DFT results

| compound | symmetry | case | method | formation enthalpy [eV per atom] | experimental value |
|---|---|---|---|---|---|
| AlMo24V12C24 | R-3 | no spin | r²SCAN | -0.20 | - |
| stillwellite-type BaBPO5 | - | - | r²SCAN | -2.91 | - |
| AlRhSc | Pnma | - | r²SCAN | -0.97 | - |
| Zn3CdS4 | I-42m | - | HSE06 | -0.91 | - |
| jagüéite (Pd3Cu2Se4) | - | - | r²SCAN | -0.29 | - |
| HfFe6Ge6 | P6/mmm | - | r²SCAN | -0.17 | - |
| Ga4Ni4Ca3 | I-43m | - | r²SCAN | -0.51 | - |
| Sc5Te2 | Cmcm | - | PBEsol | -0.73 | - |
| Nb4W2Mo3 | P-3m1 | - | r²SCAN | -0.09 | - |
| GaRhF6 | R-3 | - | r2SCAN0 | -2.53 | - |
| scheelite-type W2BiNaO8 | I-4 | - | HSE06+D3 | -1.95 | - |
| Hg2Cd | I4/mmm | - | r²SCAN | 0.01 | - |
| SnZr16Pb15O48 | Imm2 | - | HSE06 | -2.53 | - |
| Cr2ThGe2C | P4/mmm | - | r2SCAN+rVV10 | -0.40 | - |
| GaHf | Pnma | - | r²SCAN | -0.60 | - |
| In2CuLiTe4 | I-4 | - | r2SCAN+rVV10 | -0.53 | - |
| Td-IrTaTe4 | - | - | optB88-vdW | -0.34 | - |
| CaMgPd | Pnma | - | r²SCAN | -0.60 | - |
| Bi7Cu16O32P | C2 | - | r2SCAN+U | -0.99 | - |
| Co2MgGe2 | I4/mmm | - | r²SCAN | -0.09 | - |
| SrTiO3 | R3c | - | HSE06 | -3.27 | SrTiO3 (Pm-3m): formation enthalpy -398.9 kcal/mol |
| TlPd6Zr | P4/mmm | - | r²SCAN | -0.59 | - |
| Mg2TeO5 | C2/c | - | r2SCAN+rVV10 | -2.18 | - |
| MoPa4Sr7F44 | P1 | - | r²SCAN | -3.64 | - |
| TlSbCl4 | P21/c | - | r2SCAN+rVV10 | -1.14 | - |
| Sc7Ga2Te2 | Imm2 | - | r²SCAN | -0.80 | - |
| Al4Cu3AgSe8 | P1 | - | r2SCAN+rVV10 | -0.72 | - |
| In2ZnAg2S5 | Cm | - | r²SCAN | -0.64 | - |
| Sc2GeTe4 | C2/m | - | r²SCAN | -0.99 | - |
| Mg3TeO6 | R3 | - | r2SCAN+rVV10 | -2.41 | - |
| Pr2Pt6Ga | C2/m | - | r²SCAN | -1.00 | - |
| FeBe3 | Pm-3m | - | r²SCAN | -0.16 | - |